Within r2SCAN, SrMg2Au4Al [R-3m] is found to have a DOS within ~0.4 eV of E_F of 0.332 states/eV per atom. Co replacing Cu in L12 Pd3Cu (1 in 8) was studied in PBEsol (remark: doubtful), where its DOS within ~0.4 eV of E_F equals 1.071 states/eV per atom, its spin polarization near E_F equals -12.74 % and its total magnetization of the cell equals 2.55 μ_B. Se replacing Si in 1T-silicon ditelluride [P-3m1] (5.56% Se) was studied in HSE06+D3(BJ) (remark: doubtful: the k-mesh, or the interpolation on it, may be too coarse), where its DOS within ~0.4 eV of E_F equals 0.293 states/eV per atom. Within r2SCAN+rVV10, Ta replacing Ti in Ti2CoPd [P4/mmm] (1 in 16) (remark: doubtful) is found to have a DOS within ~0.4 eV of E_F of 0.870 states/eV per atom, a spin polarization near E_F of 19.90 %, a total magnetization of the cell of 4.984 μ_B and a maximum local spin moment of 1.289 μ_B.